Computed values

Compound  Symmetry  System  Functional  Remark  Result
wurtzite AlN  -  Pt replacing Al, growth conditions chosen to minimise the dopant's formation energy, chemical potentials of -0.25 eV (Pt) and -2.23 eV (Al) referenced to the elements  r2SCAN with HSE06 band edges  an unsure finite-size correction; not checked against measurements  ΔE$_{f}$(q = +3) with the Fermi energy at the VBM 3.04 eV; ΔE$_{f}$(q = -3) with the Fermi energy at the VBM 16.94 eV
a-InGaZnO$_{4}$ with 6.9 OH/nm²  -  etch step *In + *OH + HF(g) + H2O(g) → *In-F + H2O(g) + H2O(g) (HF turning OH into H2O, with H2O as the proton's relay, with its F going to In), in-plane supercell area: 1.16 nm2  rev-vdW-DF2//r2SCAN+rVV10  not checked against measurements; a barrierless path may exist; a higher saddle may lie on the way; one patch of a glass that a learned potential made; the saddle covers only a later part of the step; the saddle covers only part of the step; the surface is metastable, as it has a lower form  energy barrier of the back reaction from the adsorbed products 0.10 eV
gas-phase dissociative electron attachment e⁻ + PH(OMe) → P(OMe) + H⁻  -  -  CCSD(T)//ωB97X-D3(BJ)  not checked against measurements  thermochemical threshold at 0 K 2.39 eV
antipolar orthorhombic Pbca Hf$_{0.5}$Zr$_{0.5}$O$_{2}$ with a calcium cation fraction of 3.12% and a compensating oxygen-vacancy concentration of 1.56% of O sites  -  epitaxially strained to the (001) plane of the polar phase at +1% biaxial strain, in its own lowest-energy orientation, single Zr$_{16}$Hf$_{15}$CaO$_{63}$ SQS  DFT-LDA  not checked against measurements  relative energy with respect to the ferroelectric Pca2_1 film -18.7 meV per formula unit
reaction CCHO* + O* → CCO* + OH* on the Ru(10$\bar{1}$5) surface  -  -  rev-vdW-DF2  this method missed its lab check  activation barrier from reactants adsorbed at infinite separation 2.19 eV
a free-standing (111) film of 2 cation layers cut from rhombohedral (R3) HfO2  -  indexed on a 5.1 × 5.1 × 5.1 Å cell, bare, faces named by its polarization as cut  r2SCAN+rVV10  not checked against measurements; the film left that phase as it relaxed, and what it became depends on the search  average Bader charge per cation in cation layer 1 from the P+ surface 2.68 e; average Bader charge per cation in cation layer 2 from the P+ surface 2.68 e
4H-SiC  P63mc  Ti on Si's site, 4H polytype, charge -1, spin 1/2, on the quasi-cubic site of Si, about C1 symmetry, nucleus: Si with 4 C at 1.84 to 1.90 Å, 3.18 Å from the atom with the most spin, the higher in isotropic coupling's size of 2 such  r2SCAN on HSE06 geometries  not fully relaxed; sensitive to the k-mesh; rough, as it's sensitive to the k-mesh; the isotropic part lacks core polarization  isotropic hyperfine interaction with the ²⁹Si nucleus -44.2 MHz; A$_{dip}$(²⁹Si) (A∥ = A$_{iso}$ + 2A_dip) -1.71 MHz
NiAl  Pm$\bar{3}$m  suspended 1.46 nm diameter [110]-oriented nanowire, 58-atom Al$_{29}$Ni$_{29}$ repeat unit  r2SCAN meta-GGA  a slightly lower magnetic state may exist  Fermi-level DOS per atom 0.505 states/(eV atom)
clean ruthenium (0001) versus OH-terminated amorphous HfO$_{2}$ (6.7 OH/nm²)  -  initial uptake of tetrakis(tert-butoxo)hafnium after the inhibitor bis(dimethylamino)dimethylsilane (100 Pa; a layer with a one-molecule gap in each cell wherever it stays), at 10 Pa precursor  transition-state theory on rev-vdW-DF2//r2SCAN+rVV10 (no better than guessing on published processes)  this method missed its lab check on sticking probabilities; first steps on ideal surfaces, not a film's selectivity; one patch of a glass that a learned potential made; this approach missed its lab check on selectivity; uptake on HfO2 is rough; uptake on Ru(0001) may be too high  log10 of the uptake selectivity for Ru(0001) over HfO$_{2}$ (ratio of rates) at 150 °C 1.0; log10 of the uptake selectivity for Ru(0001) over HfO$_{2}$ (ratio of rates) at 250 °C 1.1; log10 of the uptake selectivity for Ru(0001) over HfO$_{2}$ (ratio of rates) at 350 °C 1.2
diamond cubic Si  -  substitutional vanadium, μ$_{tot}$(q = 0) = 1 μB, μ$_{tot}$(q = -1) = 2 μB  HSE06 + one-dimensional multiphonon theory  the spin is unsure; other routes probably dominate; such values missed their lab check badly, and real capture can be far faster  direct nonradiative multiphonon hole capture cross section at T = 300 K, initial charge state -1 4.5e-21 cm²; direct nonradiative multiphonon hole capture cross section at T = 150 K, initial charge state -1 2.1e-21 cm²; direct nonradiative multiphonon hole capture cross section at T = 450 K, initial charge state -1 8.6e-21 cm²; direct multiphonon hole capture coefficient at 300 K for the defect in charge state -1 7e-14 cm³/s; E$_{a}$ of the hole-capture cross-section σ$_{p}$(T) around 300 K (initial charge state q = -1) 0.04 eV
reactant complex of the gas-phase oxidative addition Rh(C2H4)(acac) + SiH2Cl2 → RhH(SiHCl2)(C2H4)(acac)  -  singlet; acac: acetylacetonate  PBE0-D3(BJ)//ωB97X-D3(BJ)  not checked against measurements  ΔH_298 with respect to the isolated reactants -80.9 kJ mol⁻¹
non-crystalline In-Zn oxide of metal composition In:Zn = 1:3  -  In atom (with a share of the trapped electrons; neighbours O at 2.09, 2.22, 2.25 and 2.47 Å; nearest metal Zn at 2.91 Å; 3.88 Å from the defect) at an O vacancy holding one H (charge -1; as H on metal; the missing O was bonded to 1 In and 3 Zn; nearest metals Zn at 2.0 Å, Zn at 2.1 Å, Zn at 2.4 Å, In at 2.5 Å and Zn at 3.1 Å)  r2SCAN meta-GGA  not checked against measurements; a learned potential made the glass; it may ionize in a larger cell; metals trap two of the electrons, and in HSE06 such forms are almost never as stable as charge +1; includes a lasting rearrangement of the glass; without the cell's charged background, about 0.2 eV higher per unit of positive charge; with the core hole its sign may differ  initial-state In 1s binding energy relative to the average for indium in the defect-free film 0.31 eV; initial-state indium 1s core-electron binding energy minus that of the same atom without the defect 0.49 eV
P-doped silica glass (PSG, atomic P/Si = 1/8, Si$_{32}$P$_{4}$O$_{74}$ supercell)  -  one Ar atom  transition-state theory on r2SCAN+rVV10  not checked against measurements; the glass is a bond-switching model; uncertain by an order of magnitude or more; a real film may be far more permeable  lg P at 25 °C (permeability P in mol/(m·s·Pa), dilute permeant, median over 5 cells) -31.9; lg P at 200 °C (permeability P in mol/(m·s·Pa), dilute permeant, median over 5 cells) -25.3; lg P at 400 °C (permeability P in mol/(m·s·Pa), dilute permeant, median over 5 cells) -22.0; lg P at 900 °C (permeability P in mol/(m·s·Pa), dilute permeant, median over 5 cells) -18.5
Cl atom transfer from adsorbed Al(CH$_{3}$)BrCl to the Al-terminated Al$_{3}$Ta(110) surface, leaving Al(CH$_{3}$)Br*  -  -  RPBE//rev-vdW-DF2  no saddle was found on the path; the top lies below the separated reactants or products  energy barrier of the proposed pathway from the adsorbed reactant 0.34 eV; highest energy on the proposed pathway, relative to the vapor-phase reactant -0.83 eV
a-SiO$_{2}$ (4.1 OH/nm²)  -  (cyclopentadienyl)tris(dimethylamido)hafnium adsorbed on a full inhibitor layer of 1,3-dimethylimidazol-2-ylidene (bound by IMe + H* → C5H9N2*; 0.7 per nm²), 10 Pa gas pressure, 1.45 nm² cell  transition-state theory on optB88-vdW//r2SCAN+rVV10  not checked against measurements; one patch of a glass that a learned potential made; the slab has a lower form; with estimated vibrations  log10 of the equilibrium fractional coverage by the intact molecule at 250 °C, ignoring reactions -8.4
TiN(001)/m-ZrO$_{2}$(010)/TiN(001) stack with 5.5 excess O nm⁻² and an interstitial F  -  2.1 Å from the terminating plane of the electrode at interface 1, density per area 9.2×10¹³ cm⁻²  HSE06 hybrid DFT  one site in one model  Bader electrons gained by the electrode from the defect -0.68; Bader charge on F -0.80 e